We ran PBEsol with spin-orbit coupling on a two-dimensional NbOCl2 monolayer with the NbOI2-type lattice (at -2% biaxial strain, relaxed from a polar start) (remark: not checked against measurements; it has no polar well) and found that its S-point valence band edge referenced to the upper vacuum level is -5.919 eV and its zone-center conduction-band minimum (CBM) measured from the upper-surface vacuum level is -5.276 eV.

When a bilayer of H-MoSeTe (Se-Mo-Te from the bottom) in AbA CaC stacking (sites lettered from the bottom, anions in capitals) is calculated with HSE06 on r2SCAN+rVV10 geometries (remark: not checked against measurements), the K-point valence band edge referenced to the upper vacuum level is -4.347 eV, the VBM weight on layer 1 from the bottom is 99 %, the VBM weight on layer 2 from the bottom is 1 %, the K-valley conduction band edge E_c relative to the vacuum level on the upper side is -3.367 eV, the layer 1 contribution to the CBM (layers counted from the bottom) is 0.00 % and the layer 2 contribution to the CBM (layers counted from the bottom) is 100 %.

We ran HSE06 on r2SCAN+rVV10 geometries on a 6-layer stack of BN in Ab Bc Ab Ca Ab Bc stacking (sites lettered from the bottom, anions in capitals) (remark: not checked against measurements) and found that its VBM relative to the vacuum level above (at 0.98 of the way from Γ to K) is -6.444 eV, its VBM weight on layer 1 from the bottom is 0.00 %, its VBM weight on layer 2 from the bottom is 0.00 %, its VBM weight on layer 3 from the bottom is 3 %, its VBM weight on layer 4 from the bottom is 93 % and its VBM weight on layer 5 from the bottom is 4 %.

We ran DFT-LDA on a bilayer of GaSe-type Ga2SSe (S-Ga-Ga-Se from the bottom) on PtSe2 in AbC BaaB stacking (sites lettered from the bottom, anions in capitals, strained to a common lattice) (remark: not checked against measurements) and found that its VBM energy with the top-side vacuum level set to zero is -5.353 eV and its E_C − E_vac,top is -4.209 eV.